Simulation summary

At the r2SCAN level, AlSb (space group F$\bar{4}$3m) (uniaxial [111] strain of -1%) shows a hole conductivity effective mass (directional harmonic mean) of 0.208 mₑ. Experimentally, unstrained AlSb (F-43m) has a hole mass of 0.4 m_e.

At the SevenNet-0 (machine-learned potential) level, Ag2Au2TeSe (space group Amm2) shows a bulk modulus of 28 GPa.

According to PET-OMat-S (machine-learned potential), Mn4P (space group Pm-3m) (remark: not the ground state) has a V/N of 17 Å³ per atom.

At the HSE06@PBE level, wurtzite ZnSe (uniaxial [0001] strain of +1%) shows a calculated minimum direct band gap of 2.363 eV. As measured, unstrained ZnSe (wurtzite, P63mc) has a band gap of 2.83 eV (300 K, direct).

According to LDA, TiCrI$_6$ (space group R3) has a magnetic moment of 0.5 μB/atom.

According to PBE, ZnSnO3 (space group R3c) (remark: without LO-TO splitting) has a highest Γ-point phonon frequency of 641 1/cm.

At the r2SCAN level, a 2D slab of InGaSSe shows a length of lattice vector a of 3.802 Å, an average nearest-neighbour interatomic distance of 2.502 Å, a thickness between the outermost atoms of 4.995 Å, a shortest Ga nearest-neighbour distance of 2.406 Å and a maximum first-shell Ga–neighbour separation r$_{max}$ of 2.622 Å.

According to PET-OMat-S (machine-learned potential), PtNiGe (space group Pm) has a minimum optical phonon frequency ω$_{min}$ at the Γ point (imaginary modes negative) of 32.95 1/cm.

According to r2SCAN+D3(BJ), CdSn$_2$ZnO$_4$ (space group Pmm2) (under 6 GPa) has a length of lattice vector a of 5.364 Å, a lattice parameter b of 5.429 Å, a c lattice constant of 3.985 Å, a density ρ of 6.856 g cm⁻³, an average nearest-neighbour interatomic distance of 2.060 Å and a shortest Sn nearest-neighbour distance of 2.150 Å.

At the PBEsol level, Na$_3$B$_2$Ta$_2$NbO$_{12}$ (space group Amm2) shows a V/N of 13 Å³ per atom.

According to PBEsol, ordered Ge$_{1.5}$Si$_{1.5}$N$_4$ (space group P$\bar{6}$) (uniaxial [0001] strain of -1%) has a total energy per atom referenced to zero strain of 1.534 meV atom⁻¹ and a uniaxial stress (+ tensile, − compressive) of -4.387 GPa.

According to PBE, WTeCrMoSe12 (space group P4) (remark: doubtful: it includes the strain energy of another functional's geometry) has a heat of formation of -0.1 eV per atom.

At the SevenNet-l3i5 (machine-learned potential) level, CuGaOS (space group P3m1) shows a V/N of 15 Å³ per atom.

At the PBE level, ZnCdAl$_4$O$_8$ (space group F$\bar{4}$3m) shows a V/N of 10 Å³ per atom.

According to optB88-vdW, a sheet of Sb2S3 has a VBM depth below vacuum of 5.6 eV.

At the PBE+SOC level, rock-salt HfC (space group Fm-3m) shows a bulk modulus of 235 GPa. As measured, HfC (Fm-3m) has a bulk modulus of 241 GPa (298 K).

At the r2SCAN+D3(BJ) level, AsI$_3$ (space group R$\bar{3}$) (uniaxial [1$\bar{1}$00] strain of +1%) shows an average electron effective mass of 0.73 mₑ.

At the PBE level, La$_3$GdPt$_4$Bi$_4$ (space group P$\bar{4}$3m) (uniaxial [001] strain of +0.75%) shows a largest local spin magnetic moment μ$_{spin}$ of 6.957 Bohr magnetons, a total energy per atom referenced to zero strain of 0.508 meV atom⁻¹ and a uniaxial stress (+ tensile, − compressive) of 0.778 GPa.

At the PBE+D3(BJ) level, ordered MoSe$_{1.5}$Te$_{0.5}$ (space group P3m1) (-1.5% equibiaxial strain in (0001)) shows a strain perpendicular to the (0001) plane of 0.642 %.

At the r2SCAN level, ZnGeN$_2$ (space group Ima2) shows a maximum first-shell Zn–neighbour separation r$_{max}$ of 2.046 Å.

At the MACE-MPA-0+D3(BJ) (machine-learned potential) level, Ga$_5$BN$_6$ (space group R3) shows a V/N of 10 Å³ per atom.

According to PBEsol, Li$_8$HfO$_6$ (space group R$\bar{3}$) has a calculated E$_g$ of 5.5 eV.

According to r2SCAN, GaAl$_2$P$_3$ (space group P3m1) (-2.4% equibiaxial strain in (0001)) has a V/N of 20 Å³ per atom.

At the MACE-MPA-0 (machine-learned potential) level, rock-salt EuO (uniaxial [111] strain of -1%) shows a total energy per atom referenced to zero strain of 0.765 meV atom⁻¹ and a uniaxial stress (+ tensile, − compressive) of -1.490 GPa.

At the LDA level, LiLaI$_4$ (space group Pmc2$_1$) (remark: doubtful) shows a hole conductivity effective mass (directional harmonic mean) of 1.308 mₑ.

At the HSE06@PBE level, Cs$_2$AuInCl$_6$ (space group Pmn2$_1$) (under 4 GPa) shows a calculated E$_g$ of 2.2 eV.

According to r2SCAN, C$_2$Si (space group Imm2) has a calculated minimum direct band gap of 2.137 eV.

At the r2SCAN level, Li$_2$F (space group P$\bar{3}$m1) shows a heat of formation of -2.0 eV per atom.

At the MACE-MPA-0+D3(BJ) (machine-learned potential) level, SrMg$_2$N$_2$ (space group P$\bar{3}$m1) (-3.6% equibiaxial strain in (0001)) shows a V/N of 14 Å³ per atom.

At the PET-OMAD-S (machine-learned potential) level, ordered Ge$_{0.5}$Si$_{0.5}$O$_2$ (space group Cmmm) (uniaxial [100] strain of +0.8%) shows a total energy per atom referenced to zero strain of 0.839 meV atom⁻¹ and a uniaxial stress (+ tensile, − compressive) of 3.818 GPa.

According to PET-OMAD-S (machine-learned potential), NiAs-type BeTe has a heat of formation of 0.1 eV per atom.

According to PET-MAD-S 1.6 (machine-learned potential), CdZn$_2$S$_3$ (space group P3m1) (-1.2% equibiaxial strain in (0001)) has a total energy per atom referenced to zero strain of 2.428 meV atom⁻¹ and a half-trace of the in-plane stress tensor (compression negative) of -1.522 GPa.